DFT results

r²SCAN + SOC run on AgScTe2 (P-4m2) finished: valence split off energy = 0.41 eV, valence spin splitting = 13 meV, valence spin splitting coefficient α = 0.31 eV Å, conduction spin splitting = 5 meV, conduction spin splitting coefficient α = 0.14 eV Å
r²SCAN + SOC run on CdMgS2 (Pna21) finished: valence split off energy = 0.064 eV, valence spin splitting = 0.00 meV, valence spin splitting coefficient α = 0.07 eV Å, conduction spin splitting = 0.00 meV
r²SCAN + SOC run on elpasolite-type N2H8NaAlF6 finished: valence split off energy = 0.032 eV, valence spin splitting = 0.00 meV, valence spin splitting coefficient α = 0.00 eV Å, conduction spin splitting = 0.00 meV, conduction spin splitting coefficient α = 0.00 eV Å
r²SCAN + SOC run on Cs3LaF6 (C2/m) finished: valence split off energy = 0.28 eV, valence spin splitting = 0.00 meV, valence spin splitting coefficient α = 0.00 eV Å, conduction spin splitting = 0.00 meV, conduction spin splitting coefficient α = 0.00 eV Å
r²SCAN + SOC run on TiZrCaSrO6 (F-43m) finished: valence split off energy = 0.018 eV, valence spin splitting = 0.00 meV, conduction split off energy = 0.040 eV, conduction spin splitting = 0.00 meV
r²SCAN + SOC run on TaAg3S4 (P-43m) finished: valence split off energy = 0.073 eV, valence spin splitting = 0.00 meV, conduction spin splitting = 0.00 meV
r²SCAN + SOC run on defect chalcopyrite Al2ZnTe4 finished: valence split off energy = 0.81 eV, valence spin splitting = 0.00 meV, conduction spin splitting = 4 meV, conduction spin splitting coefficient α = 0.19 eV Å
r²SCAN + SOC run on ZnMg2As2 (P3m1) finished: valence split off energy = 0.28 eV, valence spin splitting = 4 meV, valence spin splitting coefficient α = 0.18 eV Å, conduction spin splitting = 3 meV
r²SCAN + SOC run on TiCa2SiO6 (Fm-3m) finished: valence split off energy = 0.019 eV, valence spin splitting = 0.00 meV, valence spin splitting coefficient α = 0.00 eV Å, conduction split off energy = 0.029 eV, conduction spin splitting = 0.00 meV
r²SCAN + SOC run on Cs6BrF5 (C2/m) finished: valence split off energy = 0.29 eV, valence spin splitting = 0.00 meV, valence spin splitting coefficient α = 0.00 eV Å, conduction spin splitting = 0.00 meV, conduction spin splitting coefficient α = 0.00 eV Å
r²SCAN + SOC run on KBaPaO4 (I4mm) finished: valence split off energy = 1.33 eV, valence spin splitting = 71 meV, valence spin splitting coefficient α = 0.35 eV Å, conduction spin splitting = 38 meV, conduction spin splitting coefficient α = 0.16 eV Å
r²SCAN + SOC run on Ca4SeS3 (P4/mmm) finished: valence split off energy = 0.21 eV, valence spin splitting = 0.00 meV, valence spin splitting coefficient α = 0.00 eV Å, conduction spin splitting = 0.00 meV, conduction spin splitting coefficient α = 0.00 eV Å